First-principles data

Nb2S5 in No. 139 was studied in MACE-MPA-0 (machine-learned potential), where its elastic tensor component C44 equals 4.42 GPa.
Fe2Co2Ni in No. 160 was studied in EAM (force field), where its elastic tensor component C44 equals 41.82 GPa, its νH equals 0.353, its speed of sound (longitudinal, polycrystalline) equals 4.968 km s⁻¹, its isotropic aggregate VS equals 2.368 km s⁻¹ and its Debye temperature ΘD from the average sound velocity equals 353.5 K.
Within SevenNet-l3i5 (machine-learned potential), ZrTiO2 in No. 174 is found to have an elastic tensor component C44 of 107.7 GPa, a νH of 0.317, a speed of sound (longitudinal, polycrystalline) of 7.115 km s⁻¹, an isotropic aggregate VS of 3.686 km s⁻¹ and a Debye temperature ΘD from the average sound velocity of 543.5 K.
Within PBE+D3(BJ), CdHgZnSe3 in No. 156 is found to have an elastic tensor component C44 of 11.60 GPa, a νH of 0.380, a speed of sound (longitudinal, polycrystalline) of 3.390 km s⁻¹, an isotropic aggregate VS of 1.493 km s⁻¹ and a Debye temperature ΘD from the average sound velocity of 166.1 K.
PtCuSn2 in No. 164 was studied in PET-OMat-S (machine-learned potential), where its elastic tensor component C44 equals 38.00 GPa, its νH equals 0.391, its speed of sound (longitudinal, polycrystalline) equals 3.550 km s⁻¹, its isotropic aggregate VS equals 1.500 km s⁻¹ and its Debye temperature ΘD from the average sound velocity equals 185.7 K.
Fe2CoNi in No. 187 was studied in MEAM (force field), where its elastic tensor component C44 equals 59.40 GPa, its νH equals 0.338, its speed of sound (longitudinal, polycrystalline) equals 5.873 km s⁻¹, its isotropic aggregate VS equals 2.902 km s⁻¹ and its Debye temperature ΘD from the average sound velocity equals 430.6 K.
Within PET-OMat-S+D3(BJ) (machine-learned potential), VI2 in No. 164 is found to have an elastic tensor component C44 of 9.63 GPa and a νH of 0.235.
Mn3Co3Ni4 in No. 99 was studied in MACE-MPA-0 (machine-learned potential), where its elastic tensor component C44 equals 127.7 GPa.